Simulation summary

At the DFT (r2SCAN) level, ruthenium [P6_3/mmc] (strained along the (10-10) plane normal, no lateral cell relaxation) shows a distance between the Ru-Ru neighbours that the load stretches most (at 0% tensile strain) of 2.704 Å, a distance between the Ru-Ru neighbours that the load stretches most (at 1.2% tensile strain) of 2.729 Å, a distance between the Ru-Ru neighbours that the load stretches most (at 3% tensile strain) of 2.765 Å, a distance between the Ru-Ru neighbours that the load stretches most (at 6% tensile strain) of 2.827 Å, a distance between the Ru-Ru neighbours that the load stretches most (at 9% tensile strain) of 2.889 Å and a distance between the Ru-Ru neighbours that the load stretches most (at 12% tensile strain) of 2.951 Å.

According to transition-state theory on rev-vdW-DF2//r2SCAN+rVV10 (no better than guessing on published processes), the initial uptake of bis(cyclopentadienyl)dimethylhafnium after the inhibitor (dimethylamino)trimethylsilane (100 Pa; a full layer wherever it stays) on clean Cu(111) surface versus an a-SiO2 surface with 4.1 OH groups per nm² (precursor pressure of 10 Pa) (remark: this method missed its lab check on sticking probabilities; first steps on ideal surfaces, not a film's selectivity; one patch of a glass that a learned potential made; the limits are for a further step that takes 1 s or no time; the slab has a lower form; this approach missed its lab check on selectivity; uptake on Cu(111) may be too high; uptake on SiO2 is rough) has a lower limit of log10 of the uptake rate on Cu(111) over that on SiO2 (150 °C) of 20.1, a lower limit of log10 of the uptake rate on Cu(111) over that on SiO2 (250 °C) of 16.0, a upper limit of log10 of the uptake rate on Cu(111) over that on SiO2 (150 °C) of 25.8 and a upper limit of log10 of the uptake rate on Cu(111) over that on SiO2 (250 °C) of 20.8.

According to optB88-vdW//rev-vdW-DF2, the reaction C2H4* → CH2CH* + H* on Al/Rh-terminated RhAl(110) (remark: the same calculation in rev-vdW-DF2 missed its lab check) has an activation barrier from the adsorbed reactant of 0.83 eV and an energy of the transition state relative to the gas-phase reactant of -0.20 eV.

According to RPBE//r2SCAN+rVV10, the etch step CCl4(g) → CCl3 (on 2 Co) + Cl (on 3 Co), where the CCl3 is held only through its Cl, with no bond from its C to the surface (CCl4 breaking its C-Cl bond) on clean Co(0001) surface (A = 0.84 nm² per surface cell) (remark: not checked against measurements) has an adsorption energy before reaction (negative if bound) of 0.57 eV.